Simulation summary

Formula; Symmetry; System; observed; Theory; Remark; Result
BaSnTe2; R-3m; with the lattice vectors of SrSnTe2; -; DFT-r2SCAN; -; calculated smallest direct gap 1.497 eV
Pd7Cu; Fm-3m; -; -; vdW-DF3-opt1; -; calculated band gap 0.0 eV
Ca2CdTeO6; Fm-3m; -; -; MACE-MPA-0 (machine-learned potential); -; formation energy -1.9 eV/atom
LaY2CuO6; Pm; -; -; DFT-PBEsol; doubtful; "mean electronic relative permittivity 6.112; long-wavelength refractive index (mean over directions) 2.472"
geikielite (MgTiO3); R-3; -3.6% uniaxial strain along [1-100]; unstrained MgTiO3 (R-3): band gap 3.7 eV (298 K); DFT-r2SCAN; -; calculated smallest direct gap 4.001 eV
calcium disulfide (CaS2); Immm; -; -; DFT-r2SCAN; -; calculated band gap 0.5 eV
Hf2NbV5S12; P1; -; -; DFT-HSE06; -; formation energy -1.1 eV/atom
SiGe; P-3m1; -; -; WC; doubtful: it includes the strain energy of another functional's geometry; energy relative to the zinc blende structure 9.99 meV/atom